DFT results

We ran PBE on Cr4GaS8 [F-43m, no. 216] and found that its largest on-site spin moment is 2.737 Bohr magnetons. We ran PBE on Zr9V3ReSi [P6_3/mmc, no. 194] and found that its largest on-site spin moment is 0.000 Bohr magnetons. We ran PBE0 on CsRbMnF6 [F-43m] and found that its largest on-site spin moment is 2.884 Bohr magnetons. When Na3CrF7 [Cm, no. 8] is calculated with r2SCAN, the largest on-site spin moment is 2.050 Bohr magnetons.